{"compound": "AuAl2 (gold dialuminide)", "space_group": "Fm-3m", "system": "Os dopant on an Au site (Os_Au)", "method": "r²SCAN", "remark": "not checked against measurements", "Os impurity formation energy, referenced to bulk Os and bulk Au [eV]": 0.62}
{"compound": "Ti5Si3 (pentatitanium trisilicide)", "space_group": "P63/mcm", "system": "vanadium dopant on a Ti site, the lowest of the inequivalent sites", "method": "r²SCAN", "remark": "not checked against measurements", "V impurity formation energy, referenced to bulk V and bulk Ti [eV]": 0.04}
{"compound": "TaC (tantalum(IV) carbide)", "space_group": "Fm-3m", "system": "Nb at an interstitial site (Nb_i)", "method": "optB86b-vdW on r2SCAN geometries", "remark": "not checked against measurements", "solution energy of Nb relative to bulk Nb [eV]": 11.63}
{"compound": "NbAl3 (niobium trialuminide)", "space_group": "I4/mmm", "system": "Y dopant on a Nb site (Y_Nb)", "method": "PBEsol on r2SCAN geometries", "remark": "not checked against measurements", "Y impurity formation energy, referenced to bulk Y and bulk Nb [eV]": 1.12}